At the r2SCAN+rVV10 level, the reaction [C8H17O3P]H* + Hf(NMe2)4 → [C8H17O3P]Hf(NMe2)3* + HNMe2 (Hf(NMe2)4 = tetrakis(dimethylamido)hafnium) at a full inhibitor layer of octylphosphonic acid (bound by OctPO3H2 + OH* → PC8H17O3* + H* + H2O; 5.0 per nm²), less one molecule per cell, on amorphous HfO2 with 6.7 OH/nm² (1.19 nm² cell) (remark: not checked against measurements; from a constrained structure, not a true saddle; one patch of a glass that a learned potential made; the reference layer relaxed to a lower form) shows an apparent barrier (transition state vs. separated reactants) of 3.58 eV and a reaction barrier from the adsorbed state of 4.31 eV.

At the transition-state theory on r2SCAN+rVV10 level, the reaction Ru(acac)2(CO)2 → C12H13O6Ru* + H* (by C-H scission, with the H going to the surface's N; Ru(acac)2(CO)2 = bis(acetylacetonato)dicarbonylruthenium) at a full inhibitor layer of aniline (bound by aniline → C6H6N* + ½ H2; 4.5 per nm²), less one molecule per cell, on clean TiN(100) surface (1.78 nm² cell, gas at 10 Pa) (remark: not checked against measurements; an unconfirmed saddle; with estimated vibrations) shows a base-10 logarithm of the Arrhenius A factor for reaction from the adsorbed precursor state in s⁻¹ at 250 °C of 9.7 and a log10 of the first-order rate constant for reaction of the adsorbed species, in s⁻¹, at 250 °C of -7.3.